## GaF3(01-12) at its sixfold site, vacancy left by removing a top Ga atom (originally bonded to 6 F) and 3 F, 2.01 nm² cell
HSE06-D3(BJ)//r2SCAN+rVV10 results
remark: not checked against measurements
change in energy once the other metal atoms can change sites: -0.92 eV

## amorphous AlOF (a-AlOF), vacancy left by removing a top Al atom (originally bonded to 4 F and 2 O) and 3 F, reconstructed surface, 1.39 nm² cell
ωB97M-V//r2SCAN+rVV10 results
remark: not checked against measurements; one site of one small amorphous model
change in energy once the other metal atoms can change sites: -0.67 eV

## (01-12) facet of InF3, vacancy left by removing a top In atom (originally bonded to 6 F) and 3 F, lateral cell area of 1.17 nm²
ωB97M-V//r2SCAN+rVV10 results
remark: not checked against measurements
change in energy once the other metal atoms can change sites: -0.25 eV

## CuCl(110), vacancy left by removing a top Cu atom (originally bonded to 3 Cl) and 1 Cl, 1.60 nm² cell
RPBE//r2SCAN+rVV10 results
remark: not checked against measurements; the whole slab distorted, so it may not be the real surface
change in energy once the other metal atoms can change sites: -0.08 eV

## (110) facet of NiF2, vacancy left by removing a top Ni atom (originally bonded to 5 F) and 2 F, lateral cell area of 1.20 nm²
HSE06-D3(BJ)//r2SCAN+rVV10 results
remark: not checked against measurements
change in energy once the other metal atoms can change sites: -1.06 eV

## CuI(110), vacancy left by removing a top Cu atom (originally bonded to 3 I) and 1 I, 1.52 nm² cell
ωB97M-V//r2SCAN+rVV10 results
remark: not checked against measurements; includes a rearrangement of the surface; the vacancy's form may be peculiar to r2SCAN+rVV10
change in energy once the other metal atoms can change sites: -0.46 eV

## fluorinated β-phase Ga2O3(010) with 11.6 F per square nanometre, vacancy left by removing a top Ga atom (originally bonded to 3 F and 2 O) and 3 F, lateral cell area of 1.37 nm²
RPBE//r2SCAN+rVV10 results
remark: not checked against measurements; the surface is metastable, as it has a lower form
change in energy once the other metal atoms can change sites: -0.64 eV